Computed values

cubic NbWCo4 intermetallic (F-43m) / SevenNet-l3i5 (machine-learned potential) (remark: doubtful: the cell and its end members may not have kept one structure) / formation energy referenced to the Fd-3m phases of NbCo2 and WCo2: 16.57 meV atom⁻¹